Relaxed structures from a DFT study of these cases:
- an N vacancy with added H near the interface of Si3N4 on the polar faces of Al0.25Ga0.75N
- an N vacancy near the interface of Si3N4 on the polar faces of Al0.25Ga0.75N

They can include metastable forms and reference structures, such as a clean host or a free molecule. Learned potentials proposed many of the starting structures, and made any amorphous part.

A periodic cell (Al20Ga55H22N145Si50, charge +1, net moment 1 μB), relaxed in r2SCAN:
292
Lattice="11.4786 0 0 -0.4415 11.4701 0 -0.3003 -0.2072 23.7841" pbc="T T T"
H 7.277 10.316 0.015
N 10.197 1.2 0.474
N 0.042 6.631 0.539
N 9.176 4.408 0.679
N 6.992 1.98 0.787
N 3.834 2.714 0.836
N 0.751 3.521 0.839
N 6.092 5.027 0.769
N 2.124 8.898 0.843
N 10.562 9.68 0.822
N 4.308 11.076 0.773
N 1.635 0.416 0.947
N 3.1 5.804 0.949
N 8.304 7.37 0.919
N 5.243 8.041 0.914
N 7.469 10.42 1.002
Ga 8.743 2.498 1.243
Ga 10.14 7.857 1.332
Al 9.249 10.967 1.313
Ga 6.538 0.276 1.423
Ga 3.36 0.891 1.436
Al 0.404 1.678 1.356
Ga 5.689 3.188 1.399
Ga 10.952 4.872 1.401
Ga 7.837 5.571 1.448
Ga 1.79 7.048 1.376
Al 0.839 10.187 1.415
Ga 2.579 4.095 1.459
Al 4.763 6.268 1.452
Ga 6.987 8.631 1.543
Ga 3.9 9.329 1.496
N 9.226 10.936 3.234
N 0.356 1.754 3.276
N 8.79 2.514 3.257
N 10.963 4.845 3.315
N 10.1 7.841 3.295
N 0.857 10.075 3.328
N 6.526 0.203 3.373
N 3.488 0.952 3.385
N 5.659 3.319 3.359
N 2.572 4.055 3.409
N 7.824 5.545 3.373
N 4.821 6.327 3.377
N 1.732 7.112 3.376
N 3.892 9.319 3.425
N 6.946 8.612 3.454
Ga 1.681 0.442 3.921
Ga 10.095 1.238 3.944
Ga 6.996 2.011 3.927
Al 3.036 5.829 3.926
Ga 10.544 9.648 3.931
Ga 3.899 2.751 3.986
Ga 0.8 3.517 3.969
Ga 9.202 4.285 3.955
Al 6.085 5.055 3.974
Ga -0.035 6.608 3.994
Ga 8.331 7.341 3.978
Al 5.213 8.078 4.013
Al 2.131 8.854 4.002
Ga 7.455 10.433 3.97
Ga 4.341 11.142 4.032
N 1.686 0.454 5.902
N 10.094 1.221 5.903
N 6.984 1.955 5.904
N 3.889 2.747 5.933
N 0.768 3.543 5.931
N 9.252 4.299 5.913
N 6.102 5.04 5.864
N 2.988 5.845 5.859
N -0.037 6.558 5.95
N 8.332 7.358 5.921
N 5.185 8.129 5.897
N 2.153 8.85 5.911
N 10.531 9.648 5.888
N 7.422 10.454 5.928
N 4.363 11.127 5.988
Al 6.542 0.211 6.527
Ga 8.758 2.494 6.509
Ga 5.664 3.253 6.527
Ga 2.564 4.049 6.521
Al 10.982 4.807 6.533
Ga 7.869 5.555 6.496
Ga 4.766 6.318 6.51
Al 1.709 7.093 6.507
Ga 10.112 7.872 6.535
Ga 6.971 8.643 6.501
Al 3.884 9.365 6.522
Ga 3.446 0.96 6.561
Ga 0.38 1.735 6.561
Ga 0.819 10.142 6.564
Ga 9.211 10.909 6.553
N 6.529 0.213 8.435
N 10.993 4.805 8.442
N 7.822 5.55 8.444
N 1.704 7.092 8.409
N 3.909 9.327 8.415
N 3.41 0.995 8.531
N 0.412 1.699 8.541
N 8.755 2.494 8.458
N 5.623 3.276 8.492
N 2.606 4.004 8.488
N 4.817 6.31 8.474
N 10.099 7.912 8.483
N 6.935 8.625 8.452
N 9.215 10.902 8.518
N 0.823 10.185 8.554
Ga 9.202 4.301 9.008
Al 6.093 5.025 9.03
Ga 8.315 7.369 9.003
Al 5.208 8.086 9.015
Ga 10.084 1.229 9.114
Ga 6.975 1.993 9.084
Al 3.889 2.75 9.096
Ga 0.84 3.515 9.13
Ga 3.014 5.811 9.087
Ga -0.064 6.625 9.08
Ga 2.143 8.858 9.118
Ga 7.421 10.41 9.077
Ga 4.3 11.132 9.057
Al 1.707 0.449 9.179
Ga 10.543 9.665 9.239
N 9.201 4.307 10.949
N 6.123 4.99 10.938
N 8.327 7.385 10.918
N 5.185 8.078 10.905
N 3.892 2.758 11.002
N 2.967 5.839 11.042
N -0.062 6.683 11.032
N 7.422 10.413 11.042
N 4.252 11.046 11.004
N 1.678 0.45 11.117
N 10.061 1.296 11.065
N 7.035 1.977 11.064
N 0.815 3.497 11.14
N 2.168 8.807 11.092
N 10.534 9.726 11.316
Ga 7.87 5.614 11.442
Ga 10.976 4.872 11.507
Ga 6.947 8.604 11.524
Ga 6.455 0.163 11.582
Al 8.776 2.575 11.573
Ga 5.659 3.214 11.618
Ga 4.785 6.269 11.552
Al 3.916 9.267 11.598
Ga 3.473 0.964 11.706
Al 0.343 1.709 11.663
Al 1.676 7.073 11.677
Ga 2.602 4.056 11.779
Ga 9.112 11.032 11.772
Ga 10.011 7.92 11.864
Ga 0.937 10.111 11.887
H 0.203 1.532 13.242
H 3.776 1.14 13.299
N 6.073 -0.007 13.411
N 8.909 2.976 13.389
N 10.768 5.227 13.442
N 6.892 8.32 13.42
N 8.098 5.84 13.479
N 5.103 6.077 13.464
N 1.526 7.08 13.57
N 4.052 8.692 13.562
N 5.561 3.135 13.71
N 2.954 4.286 13.654
N 9.006 0.018 13.805
H 7.132 5.676 13.795
N 1.554 9.795 13.829
H 6.541 3.331 13.938
H -0.06 4.531 13.887
Si 9.183 4.567 13.944
Si 8.434 7.665 13.851
H 4.286 9.628 13.939
Si -0.081 6.82 14.122
Si 5.456 7.633 14.057
Si 4.551 4.635 14.215
H 0.433 2.666 14.274
Si 2.417 8.345 14.338
Si 5.543 1.325 14.422
H 9.307 11.002 14.36
Si 6.935 11.206 14.475
Si 8.81 1.734 14.569
N 0.533 3.423 14.969
N 7.225 1.402 15.12
Si 2.17 3.902 15.116
Si 0.901 10.606 15.114
N 1.515 0.814 15.362
N 10.674 10.641 15.529
N 9.196 4.35 15.606
N 8.557 7.985 15.592
N 3.363 2.737 15.7
N 4.637 0.451 15.767
N 10.085 1.847 15.754
N 5.722 7.656 15.759
N 6.583 10.194 15.773
N 4.719 4.827 15.94
N -0.351 6.794 15.856
Si 10.612 3.462 16.026
N 2.834 8.049 16.02
Si -0.113 0.808 16.126
Si 3.009 1.177 16.146
H 9.087 5.151 16.218
N 1.96 5.253 16.243
Si 7.071 8.62 16.259
Si 9.836 7.615 16.713
Si 4.536 3.336 16.839
Si 4.402 7.931 16.768
N 1.305 10.037 16.752
Si 5.269 10.871 16.782
H 6.419 2.06 16.912
Si 0.517 5.744 17.016
Si 3.456 5.394 17.054
Si -0.347 10.212 17.159
N 4.265 9.575 17.398
N 11.076 4.21 17.461
Si 2.524 9.168 17.46
N 5.694 2.357 17.572
H 6.813 6.042 17.665
N -0.146 0.33 17.85
N 2.585 1.361 17.789
N 10.322 8.921 17.784
N 9.393 6.453 17.888
N 6.863 0.125 18.022
N 3.494 4.004 18.049
N 4.076 6.695 17.951
N 7.124 8.767 17.977
H 2.047 0.619 18.21
N 0.613 6.749 18.434
H 8.725 2.143 18.546
Si 7.931 5.997 18.621
Si 7.388 10.365 18.722
Si 2.67 2.738 18.798
Si 10.062 3.884 18.91
Si 5.924 1.28 19.008
N 9.645 2.208 18.975
N 8.36 4.438 19.178
Si 10.563 6.516 19.197
N 2.112 8.848 19.187
Si 10.367 0.689 19.279
N 8.99 10.673 19.349
Si 10.118 9.296 19.491
Si 6.512 8.128 19.553
Si 4.283 6.279 19.68
N 4.985 -0.056 19.803
N 1.293 3.032 19.821
Si 1.606 7.27 19.8
N 10.928 4.987 19.918
N 3.813 2.307 19.981
N 5.428 4.906 20.015
N 2.568 5.863 20.124
N 7.506 6.861 20.076
N 9.9 7.766 20.149
N 4.905 7.928 20.111
N 6.409 2.486 20.22
N 6.648 9.755 20.153
Si 7.113 4.06 20.288
N 2.146 0.322 20.361
N -0.023 9.889 20.444
Si 1.724 10.066 20.435
Si 1.123 4.658 20.47
Si 4.901 3.372 20.613
Si 4.789 9.74 20.649
Si 3.78 0.744 20.651
Si 1.13 1.598 20.911
N 10.991 0.935 20.995
H -0.385 10.702 20.962
Si 8.7 7.369 21.311
N 0.706 7.372 21.414
H 0.164 8.236 21.373
N 3.146 9.88 21.522
Si 7.267 10.093 21.76
N 8.372 0.282 22.005
N 7.352 4.33 22.028
N 0.771 4.831 22.18
N 9.55 6.031 22.209
N 8.213 8.744 22.158
N 5.539 10.149 22.248
H 7.566 0.824 22.34
N 4.077 0.942 22.329
N 4.514 3.648 22.268
Si 9.808 1.257 22.376
N 1.671 2.299 22.395
N 10.11 3.036 22.375
H 5.473 6.143 22.395
Si -0.162 6.245 22.503
Si 8.96 4.406 22.688
Si 5.768 4.753 22.8
Si 4.058 10.827 22.808
Si 3.427 2.413 22.899
Si 0.372 3.351 22.899
H 1.898 8.671 23.605
H 10.212 9.45 23.581
H 7.947 7.316 23.691
H 4.972 7.89 23.677

A periodic cell (Al20Ga55H22N145Si50, charge +1, net moment 1 μB), relaxed in r2SCAN:
292
Lattice="11.4786 0 0 -0.4415 11.4701 0 -0.3003 -0.2072 23.7841" pbc="T T T"
H 7.279 10.319 0.014
N 10.197 1.199 0.473
N 0.041 6.63 0.538
N 9.174 4.408 0.678
N 6.991 1.978 0.78
N 3.834 2.712 0.835
N 0.75 3.519 0.839
N 6.091 5.026 0.768
N 2.124 8.897 0.843
N 10.562 9.68 0.821
N 4.308 11.074 0.773
N 1.635 0.415 0.941
N 3.1 5.803 0.94
N 8.304 7.37 0.917
N 5.243 8.04 0.912
N 7.47 10.42 1
Ga 8.739 2.497 1.248
Ga 10.139 7.858 1.336
Al 9.249 10.966 1.317
Ga 6.54 0.276 1.426
Ga 3.359 0.89 1.438
Al 0.405 1.676 1.359
Ga 5.69 3.186 1.401
Ga 10.951 4.87 1.404
Ga 7.836 5.572 1.449
Ga 1.792 7.047 1.378
Al 0.838 10.187 1.416
Ga 2.58 4.096 1.461
Al 4.761 6.267 1.453
Ga 6.986 8.631 1.543
Ga 3.9 9.328 1.498
N 9.226 10.936 3.234
N 0.356 1.753 3.275
N 8.79 2.514 3.256
N 10.962 4.845 3.314
N 10.1 7.841 3.294
N 0.857 10.076 3.327
N 6.527 0.204 3.372
N 3.487 0.952 3.384
N 5.66 3.319 3.357
N 2.572 4.056 3.408
N 7.824 5.546 3.371
N 4.82 6.327 3.374
N 1.732 7.111 3.374
N 3.892 9.319 3.424
N 6.946 8.613 3.452
Ga 1.681 0.442 3.926
Ga 10.095 1.239 3.948
Ga 6.996 2.012 3.933
Al 3.037 5.829 3.93
Ga 10.544 9.648 3.935
Ga 3.9 2.752 3.987
Ga 0.8 3.517 3.971
Ga 9.201 4.286 3.958
Al 6.085 5.055 3.975
Ga -0.036 6.608 3.997
Ga 8.33 7.342 3.981
Al 5.214 8.078 4.015
Al 2.131 8.855 4.002
Ga 7.455 10.433 3.974
Ga 4.342 11.143 4.034
N 1.686 0.456 5.902
N 10.093 1.222 5.903
N 6.985 1.958 5.904
N 3.891 2.748 5.931
N 0.767 3.544 5.929
N 9.251 4.301 5.911
N 6.104 5.042 5.861
N 2.989 5.846 5.858
N -0.037 6.559 5.949
N 8.333 7.36 5.918
N 5.187 8.13 5.895
N 2.153 8.852 5.909
N 10.53 9.649 5.889
N 7.422 10.455 5.929
N 4.365 11.13 5.987
Al 6.544 0.213 6.53
Ga 8.759 2.498 6.515
Ga 5.665 3.257 6.532
Ga 2.564 4.049 6.52
Al 10.98 4.808 6.536
Ga 7.87 5.559 6.502
Ga 4.769 6.319 6.512
Al 1.709 7.095 6.506
Ga 10.11 7.873 6.542
Ga 6.974 8.642 6.507
Al 3.886 9.366 6.521
Ga 3.447 0.962 6.562
Ga 0.379 1.737 6.563
Ga 0.818 10.143 6.566
Ga 9.211 10.911 6.558
N 6.53 0.218 8.436
N 10.99 4.804 8.441
N 7.823 5.556 8.442
N 1.706 7.096 8.404
N 3.912 9.332 8.412
N 3.41 0.998 8.529
N 0.41 1.7 8.54
N 8.755 2.5 8.46
N 5.625 3.283 8.493
N 2.606 4.002 8.482
N 4.821 6.314 8.471
N 10.099 7.911 8.486
N 6.94 8.625 8.455
N 9.215 10.905 8.52
N 0.822 10.187 8.553
Ga 9.195 4.311 9.025
Al 6.1 5.033 9.043
Ga 8.317 7.365 9.029
Al 5.211 8.089 9.015
Ga 10.082 1.234 9.118
Ga 6.977 2 9.09
Al 3.892 2.754 9.097
Ga 0.838 3.517 9.129
Ga 3.016 5.81 9.075
Ga -0.062 6.622 9.079
Ga 2.146 8.862 9.111
Ga 7.421 10.411 9.081
Ga 4.302 11.137 9.056
Al 1.707 0.452 9.177
Ga 10.54 9.663 9.243
N 6.122 5.002 10.942
N 8.332 7.391 10.938
N 5.186 8.087 10.901
N 3.895 2.762 11.001
N 9.193 4.317 10.955
N 2.966 5.831 11.021
N -0.047 6.672 11.027
N 7.419 10.421 11.043
N 4.254 11.056 11.002
N 1.679 0.453 11.114
N 10.06 1.301 11.069
N 7.036 1.987 11.067
N 0.816 3.493 11.135
N 2.173 8.815 11.084
N 10.531 9.727 11.316
Ga 10.969 4.863 11.504
Ga 7.855 5.625 11.546
Ga 4.778 6.274 11.543
Ga 6.951 8.609 11.531
Ga 6.456 0.174 11.579
Al 8.778 2.589 11.584
Ga 5.663 3.232 11.619
Al 1.696 7.072 11.647
Al 3.922 9.278 11.588
Ga 3.475 0.972 11.704
Al 0.343 1.71 11.661
Ga 2.6 4.056 11.772
Ga 9.11 11.035 11.767
Ga 10.019 7.916 11.894
Ga 0.931 10.114 11.871
H 0.214 1.528 13.244
H 3.774 1.146 13.3
N 6.072 0.007 13.41
N 8.922 2.992 13.399
N 4.993 6.111 13.449
N 6.873 8.335 13.426
N 10.819 5.206 13.455
N 8.128 5.847 13.467
N 1.559 7.083 13.548
N 4.056 8.725 13.557
N 5.563 3.151 13.711
N 2.947 4.262 13.652
N 9.001 0.028 13.801
N 1.532 9.791 13.828
H 6.538 3.385 13.933
H -0.002 4.531 13.895
Si 9.155 4.615 13.929
Si -0.094 6.844 13.939
Si 8.34 7.53 13.856
H 4.301 9.66 13.928
Si 5.445 7.622 14.04
Si 4.549 4.652 14.199
H 0.438 2.648 14.279
Si 2.435 8.361 14.304
Si 5.552 1.344 14.416
H 9.297 11.008 14.354
Si 6.933 11.209 14.471
Si 8.806 1.747 14.56
N 0.549 3.384 14.995
N 7.225 1.407 15.125
Si 2.179 3.878 15.11
Si 0.884 10.599 15.114
N 1.516 0.799 15.379
N 10.657 10.647 15.538
N 9.253 4.398 15.595
N 8.532 7.945 15.598
N 3.37 2.725 15.704
N 4.641 0.45 15.766
N 10.07 1.848 15.766
N 5.698 7.654 15.751
N 6.581 10.193 15.77
N 4.709 4.827 15.934
N -0.257 6.917 15.874
Si 10.613 3.457 16.011
H 0.505 7.597 16.041
N 2.803 8.045 16.012
Si -0.118 0.818 16.126
Si 3.018 1.168 16.147
H 9.06 5.153 16.239
Si 7.048 8.611 16.245
N 1.953 5.234 16.253
Si 4.543 3.334 16.832
Si 9.767 7.652 16.752
Si 4.381 7.925 16.755
N 1.271 9.999 16.752
Si 5.268 10.871 16.772
H 6.421 2.054 16.907
Si 3.461 5.385 17.05
Si 0.539 5.644 17.093
Si -0.37 10.228 17.168
N 4.252 9.574 17.387
N 11.07 4.185 17.471
Si 2.521 9.174 17.465
N 5.701 2.358 17.57
H 6.818 6.035 17.651
N 2.589 1.349 17.792
N 10.308 8.93 17.796
N -0.15 0.338 17.86
N 9.402 6.44 17.883
N 4.06 6.695 17.948
N 6.86 0.121 18.02
N 3.499 3.997 18.048
N 7.121 8.763 17.969
H 2.035 0.616 18.208
N 0.616 6.737 18.432
H 8.729 2.133 18.526
Si 7.927 5.99 18.617
Si 7.382 10.36 18.717
Si 2.676 2.729 18.796
Si 10.049 3.872 18.932
Si 5.922 1.278 19.005
N 9.631 2.201 18.991
N 8.359 4.436 19.18
Si 10.564 6.511 19.205
N 2.102 8.844 19.191
Si 10.362 0.687 19.291
N 8.985 10.671 19.356
Si 6.508 8.125 19.547
Si 10.11 9.3 19.513
Si 4.282 6.274 19.675
N 4.983 -0.061 19.801
N 1.295 3.028 19.818
Si 1.611 7.267 19.813
N 10.931 4.981 19.917
N 3.814 2.302 19.981
N 5.428 4.902 20.01
N 2.567 5.856 20.127
N 7.506 6.859 20.067
N 9.898 7.761 20.148
N 4.902 7.923 20.107
N 6.646 9.749 20.149
N 6.408 2.483 20.219
Si 7.11 4.055 20.29
N 2.144 0.317 20.362
Si 1.722 10.064 20.443
Si 1.129 4.649 20.479
N -0.028 9.887 20.46
Si 4.899 3.369 20.613
Si 4.788 9.738 20.648
Si 3.779 0.74 20.651
Si 1.13 1.595 20.913
N 10.991 0.933 20.999
H -0.384 10.707 20.972
Si 8.696 7.361 21.312
N 0.703 7.366 21.412
H 0.166 8.233 21.375
N 3.145 9.876 21.523
Si 7.265 10.091 21.758
N 8.371 0.278 22.006
N 7.35 4.329 22.027
N 8.213 8.741 22.15
N 0.768 4.827 22.182
N 9.548 6.026 22.205
N 5.538 10.146 22.245
N 4.077 0.939 22.328
N 4.513 3.646 22.266
H 7.566 0.817 22.351
Si 9.805 1.253 22.385
N 1.672 2.298 22.393
N 10.109 3.034 22.373
H 5.473 6.14 22.391
Si -0.164 6.241 22.509
Si 8.958 4.402 22.691
Si 5.766 4.752 22.802
Si 4.058 10.825 22.811
Si 3.428 2.411 22.901
Si 0.37 3.346 22.902
H 1.9 8.671 23.605
H 10.213 9.451 23.581
H 7.947 7.315 23.689
H 4.97 7.889 23.675

A periodic cell (Al20Ga55H22N145Si50, charge +1, net moment 1 μB), relaxed in r2SCAN:
292
Lattice="11.4786 0 0 -0.4415 11.4701 0 -0.3003 -0.2072 23.7841" pbc="T T T"
H 7.275 10.318 0.016
N 10.196 1.201 0.474
N 0.041 6.632 0.537
N 9.174 4.409 0.678
N 6.991 1.981 0.784
N 3.834 2.715 0.835
N 0.75 3.522 0.838
N 6.09 5.028 0.767
N 2.123 8.899 0.844
N 10.562 9.682 0.822
N 4.307 11.078 0.773
N 1.635 0.417 0.947
N 3.1 5.805 0.948
N 8.303 7.373 0.917
N 5.242 8.042 0.914
N 7.468 10.422 1.002
Ga 8.741 2.499 1.244
Ga 10.139 7.858 1.332
Al 9.248 10.969 1.314
Ga 6.538 0.278 1.425
Ga 3.359 0.893 1.437
Al 0.403 1.679 1.357
Ga 5.689 3.189 1.399
Ga 10.951 4.873 1.4
Ga 7.836 5.574 1.446
Ga 1.79 7.049 1.377
Al 0.838 10.189 1.416
Ga 2.578 4.097 1.46
Al 4.762 6.269 1.453
Ga 6.986 8.633 1.544
Ga 3.9 9.331 1.498
N 9.224 10.937 3.234
N 0.354 1.755 3.275
N 8.789 2.516 3.256
N 10.962 4.847 3.314
N 10.1 7.842 3.294
N 0.856 10.076 3.329
N 6.526 0.205 3.374
N 3.487 0.954 3.386
N 5.659 3.321 3.359
N 2.572 4.056 3.409
N 7.823 5.547 3.37
N 4.82 6.328 3.378
N 1.731 7.113 3.376
N 3.892 9.32 3.426
N 6.946 8.614 3.454
Ga 1.68 0.444 3.922
Ga 10.094 1.24 3.945
Ga 6.995 2.014 3.93
Al 3.036 5.83 3.928
Ga 10.542 9.649 3.932
Ga 3.9 2.753 3.987
Ga 0.799 3.518 3.968
Ga 9.2 4.287 3.955
Al 6.085 5.056 3.975
Ga -0.037 6.609 3.995
Ga 8.33 7.343 3.979
Al 5.213 8.079 4.015
Al 2.13 8.856 4.002
Ga 7.454 10.434 3.973
Ga 4.341 11.144 4.033
N 1.685 0.456 5.902
N 10.091 1.223 5.904
N 6.984 1.958 5.905
N 3.89 2.749 5.933
N 0.766 3.545 5.929
N 9.25 4.301 5.911
N 6.104 5.042 5.864
N 2.989 5.846 5.86
N 8.332 7.36 5.919
N 5.187 8.13 5.899
N 2.153 8.851 5.912
N 10.528 9.649 5.888
N 7.42 10.455 5.931
N -0.038 6.559 5.951
N 4.364 11.13 5.988
Al 6.543 0.214 6.529
Ga 8.757 2.498 6.513
Ga 5.665 3.258 6.532
Ga 2.563 4.048 6.518
Al 10.978 4.807 6.533
Ga 7.87 5.559 6.503
Ga 4.77 6.319 6.511
Al 1.708 7.094 6.505
Ga 10.108 7.873 6.539
Ga 6.974 8.642 6.508
Al 3.886 9.367 6.52
Ga 3.446 0.962 6.561
Ga 0.377 1.737 6.56
Ga 0.816 10.143 6.561
Ga 9.209 10.911 6.556
N 6.53 0.219 8.437
N 10.989 4.804 8.44
N 7.822 5.557 8.445
N 1.706 7.094 8.41
N 3.912 9.332 8.414
N 3.409 0.997 8.53
N 0.408 1.7 8.538
N 8.754 2.501 8.46
N 5.624 3.283 8.498
N 2.604 4 8.485
N 4.82 6.313 8.475
N 10.096 7.91 8.486
N 6.941 8.624 8.459
N 9.213 10.903 8.52
N 0.818 10.184 8.551
Ga 9.195 4.31 9.026
Al 6.101 5.033 9.047
Ga 8.318 7.364 9.035
Al 5.212 8.089 9.016
Ga 10.08 1.232 9.115
Ga 6.977 2 9.089
Al 3.89 2.751 9.097
Ga 0.834 3.515 9.128
Ga 3.019 5.805 9.071
Ga -0.069 6.619 9.073
Ga 2.146 8.866 9.1
Ga 7.419 10.412 9.082
Ga 4.303 11.138 9.056
Al 1.703 0.451 9.171
Ga 10.534 9.661 9.241
N 8.341 7.388 10.948
N 5.187 8.087 10.903
N 3.893 2.758 11.006
N 9.196 4.318 10.955
N 6.121 5.004 10.951
N 2.965 5.828 11.028
N -0.049 6.674 11.025
N 7.416 10.421 11.046
N 4.254 11.056 11.002
N 1.669 0.444 11.105
N 10.058 1.297 11.064
N 7.035 1.989 11.068
N 0.814 3.491 11.137
N 2.173 8.818 11.088
N 10.524 9.72 11.319
Ga 10.968 4.864 11.521
Ga 4.783 6.279 11.546
Ga 6.958 8.607 11.531
Ga 6.455 0.178 11.584
Al 8.781 2.588 11.581
Ga 5.662 3.23 11.62
Ga 7.861 5.622 11.555
Al 1.688 7.08 11.585
Al 3.927 9.282 11.589
Ga 3.463 0.961 11.707
Al 0.338 1.705 11.659
Ga 2.6 4.04 11.764
Ga 9.107 11.036 11.773
Ga 10.036 7.904 11.911
Ga 0.915 10.111 11.858
H 0.216 1.518 13.239
H 3.689 1.113 13.289
N 6.075 0.028 13.418
N 8.937 2.983 13.389
N 6.889 8.331 13.422
N 10.827 5.217 13.46
N 8.128 5.833 13.477
N 4.974 6.132 13.459
N 1.644 6.995 13.58
N 4.073 8.747 13.565
N 5.548 3.159 13.719
N 2.913 4.348 13.67
N 9.008 0.023 13.801
H 2.15 6.097 13.769
N 1.482 9.702 13.83
H 6.522 3.406 13.935
H -0.01 4.531 13.909
Si 9.162 4.601 13.942
Si 8.336 7.51 13.885
H 4.329 9.686 13.925
Si -0.145 6.854 14.081
Si 5.461 7.636 14.052
Si 4.55 4.668 14.217
H 0.438 2.642 14.283
Si 5.587 1.357 14.448
Si 2.48 8.386 14.355
H 9.302 11.001 14.356
Si 6.943 11.213 14.475
Si 8.827 1.749 14.563
N 0.546 3.38 14.996
N 7.245 1.414 15.133
Si 2.168 3.874 15.138
Si 0.882 10.566 15.117
N 1.533 0.773 15.349
N 10.664 10.634 15.534
N 9.211 4.343 15.604
N 8.538 7.958 15.598
N 3.371 2.727 15.687
N 4.653 0.459 15.767
N 10.09 1.836 15.761
N -0.356 6.816 15.831
N 5.72 7.662 15.757
N 6.587 10.199 15.772
N 4.705 4.836 15.942
Si 10.611 3.454 16.028
N 2.846 8.045 16.017
Si -0.103 0.801 16.121
Si 3.02 1.164 16.136
H 9.069 5.13 16.224
N 1.953 5.26 16.227
Si 7.071 8.621 16.257
Si 9.823 7.614 16.707
Si 4.534 3.343 16.836
Si 4.412 7.934 16.774
N 1.292 10.007 16.754
Si 5.276 10.875 16.782
H 6.43 2.081 16.924
Si 0.503 5.75 17.001
Si 3.445 5.399 17.054
Si -0.358 10.207 17.165
N 4.261 9.581 17.395
N 11.082 4.214 17.459
Si 2.525 9.167 17.471
N 5.692 2.368 17.574
H 6.816 6.043 17.661
N 2.58 1.36 17.776
N 10.304 8.92 17.784
N -0.137 0.327 17.851
N 9.399 6.449 17.887
N 6.86 0.131 18.024
N 3.479 4.002 18.038
N 4.066 6.7 17.953
N 7.117 8.773 17.977
H 2.034 0.62 18.192
N 0.612 6.756 18.421
H 8.73 2.146 18.546
Si 7.934 5.996 18.617
Si 7.385 10.369 18.723
Si 2.667 2.732 18.793
Si 10.066 3.888 18.906
Si 5.917 1.284 19.009
N 9.652 2.211 18.97
N 8.362 4.438 19.179
Si 10.566 6.519 19.194
N 2.115 8.847 19.191
Si 10.37 0.69 19.276
N 8.988 10.677 19.349
Si 10.112 9.296 19.492
Si 6.513 8.129 19.553
Si 4.281 6.28 19.681
N 4.983 -0.059 19.803
N 1.296 3.028 19.821
Si 1.604 7.268 19.795
N 10.934 4.991 19.914
N 3.821 2.303 19.966
N 5.425 4.905 20.009
N 2.566 5.862 20.12
N 7.506 6.861 20.072
N 9.9 7.766 20.15
N 4.905 7.929 20.111
N 6.41 2.487 20.221
N 6.648 9.756 20.154
Si 7.114 4.061 20.287
N 2.146 0.322 20.358
N -0.024 9.889 20.441
Si 1.723 10.066 20.437
Si 1.124 4.656 20.468
Si 3.779 0.743 20.649
Si 4.9 3.372 20.61
Si 4.789 9.74 20.651
Si 1.129 1.596 20.912
N 10.992 0.934 20.995
H -0.386 10.704 20.957
Si 8.699 7.367 21.31
N 0.705 7.37 21.408
H 0.164 8.234 21.368
N 3.145 9.88 21.524
Si 7.267 10.092 21.761
N 8.372 0.281 22.006
N 7.349 4.332 22.027
N 0.772 4.83 22.178
N 9.549 6.029 22.207
N 8.211 8.742 22.157
N 5.538 10.15 22.249
H 7.566 0.822 22.345
N 4.077 0.944 22.326
N 4.51 3.648 22.264
Si 9.807 1.256 22.376
N 1.671 2.298 22.395
N 10.109 3.036 22.374
H 5.469 6.142 22.392
Si -0.162 6.244 22.5
Si 8.958 4.406 22.687
Si 5.765 4.754 22.799
Si 4.057 10.829 22.808
Si 3.426 2.414 22.899
Si 0.371 3.351 22.898
H 1.897 8.673 23.606
H 10.214 9.452 23.581
H 7.945 7.322 23.69
H 4.971 7.89 23.677
